Calculated properties

S7Sn4Te [P3m1, trigonal] by r2SCAN+D3(BJ) → electron effective mass m* 0.44 m_e
BiLi9Sb2 [Immm, orthorhombic], under biaxial strain of -1.5% in the (001) plane by DFT-r2SCAN (remark: doubtful) → electron effective mass m* 0.35 m_e
AuK3S2 [R32, rhombohedral] by SG4 → electron effective mass m* 0.55 m_e
YbFCl [P4/nmm], at 12 GPa by SCAN → electron effective mass m* 0.44 m_e
wurtzite magnesium selenide, ε_[11-20] = -1.5%, uniaxial by TASK → electron effective mass m* 0.26 m_e
nitrogen(IV) oxide (NO2) [P-1, triclinic], at p = 3 GPa by HSE06+D3 → electron effective mass m* 2.13 m_e
Ge2Pb3ZnO6 [P4mm] by TASK → electron effective mass m* 0.51 m_e
HfPbS3 [Pm-3m, cubic] by DFT-r2SCAN → electron effective mass m* 0.26 m_e